When ZnPd2Sc (Fm-3m) is calculated with r2SCAN meta-GGA, the ρ is 8.52 g/cm^3, the energy above the convex hull of competing phases is 14 meV per atom, the energy of cohesion is 4.22 eV/atom and the DOS at the Fermi level is 0.56 per eV per atom.
We ran r2SCAN+rVV10 on ordered HgTe0.25Se0.5S0.25 (I-42m) and found that its ρ is 7.89 g/cm^3, its energy above the convex hull of competing phases is 30 meV per atom, its energy of cohesion is 1.92 eV/atom and its DOS at the Fermi level is 0.01 per eV per atom.
When 3R-MoSeS is calculated with r2SCAN+rVV10, the ρ is 5.96 g/cm^3, the energy above the convex hull of competing phases is 7 meV per atom and the energy of cohesion is 4.77 eV/atom.
We ran r2SCAN+rVV10 on W6ThSe6S2 (R-3) and found that its ρ is 10.35 g/cm^3 and its energy of cohesion is 5.96 eV/atom.
When Cd2Ir4RhSiB2 (P4/mbm) is calculated with r2SCAN meta-GGA, the ρ is 14.53 g/cm^3, the energy of cohesion is 5.64 eV/atom and the DOS at the Fermi level is 0.139 per eV per atom.
We ran r2SCAN meta-GGA on AcTeBr (Pnma) and found that its ρ is 5.94 g/cm^3, its energy above the convex hull of competing phases is 55 meV per atom and its energy of cohesion is 4.47 eV/atom.
When alpha-WO3 (P4/ncc) is calculated with r2SCAN+U, the ρ is 7.11 g/cm^3 and the energy above the convex hull of competing phases is -53 meV per atom. In the lab, WO3 (monoclinic, P21/c) shows a density of 7.2 g/cm³.
We ran r2SCAN meta-GGA on TaZr5C6 (C2/m) and found that its ρ is 7.74 g/cm^3, its energy above the convex hull of competing phases is -6 meV per atom, its energy of cohesion is 7.82 eV/atom and its DOS at the Fermi level is 0.17 per eV per atom.
We ran r2SCAN meta-GGA on Zr4Ca2C3O3 (P2_1/m) and found that its ρ is 5.58 g/cm^3, its energy above the convex hull of competing phases is 36 meV per atom, its energy of cohesion is 6.91 eV/atom and its DOS at the Fermi level is 0.09 per eV per atom.
We ran r2SCAN+rVV10 on Zr5Y2O12S (P2_1/m) and found that its ρ is 5.74 g/cm^3, its energy above the convex hull of competing phases is 38 meV per atom and its energy of cohesion is 7.50 eV/atom.
When Al14Ga8Mg3Sr8Li7N31 (P1) is calculated with r2SCAN meta-GGA, the ρ is 4.25 g/cm^3, the energy above the convex hull of competing phases is 36 meV per atom and the energy of cohesion is 4.63 eV/atom.
When Al4Sb2Te2Se (Cc) is calculated with r2SCAN+rVV10, the ρ is 4.27 g/cm^3, the energy above the convex hull of competing phases is 31 meV per atom and the energy of cohesion is 3.59 eV/atom.